AlZr3N2 (P63/mmc); DFT (r2SCAN); formation enthalpy: -1.44 eV atom⁻¹